methylated amorphous SiO₂ as a model for SiOCH, with 2.8 Si–CH₃ nm⁻² and 1.4 OH nm⁻², reaction O-H* + SiMe2(nOct)(NMe2) → O-SiMe2(nOct)* + HNMe2 (SiMe2(nOct)(NMe2) = (dimethylamino)dimethyl(octyl)silane), 2.90 nm² cell / rev-vdW-DF2//r2SCAN+rVV10 (remark: r2SCAN+rVV10 missed its lab check on barriers; one patch of a glass that a learned potential made; the slab may have a lower form) / activation barrier (from the adsorbed state): 0.61 eV / transition-state energy (relative to the separated reactants): -0.40 eV
Si(100)-(2×1):H with one H per dimer atom, reaction Si-H* + Hf(NEtMe)4 → Si-NEtMe* + HfH(NEtMe)3 (Hf(NEtMe)4 = tetrakis(ethylmethylamido)hafnium), 1.18 nm² cell / r2SCAN+rVV10 (remark: this method missed its lab check on barriers; a higher saddle may lie on the way; an unconfirmed saddle; crowded by its periodic images) / activation barrier (from the adsorbed state): 1.01 eV / transition-state energy (relative to the separated reactants): 0.22 eV